Cd2BiSbO6 [R-3, #148] by DFT-r2SCAN (remark: without LO-TO splitting) -> highest optical phonon frequency at Γ 655 cm^-1
CaPr2S3 [P-3m1, #164] by PBEsol+U+D3(BJ)-ATM -> volume per atom 23.6 A^3/atom